First-principles data

We ran DFT (PBEsol) on fcc Cu (under biaxial strain of -1.6% in the (001) plane) and found that its ρλ figure of merit for basal-plane transport is 6.496 10⁻¹⁶ Ω m², its ρλ along the c-axis is 6.374 10⁻¹⁶ Ω m², its E$_{strain}$ is 2.890 meV atom⁻¹ and its ⟨σ$_{∥}$⟩ (tension positive) is -2.834 GPa.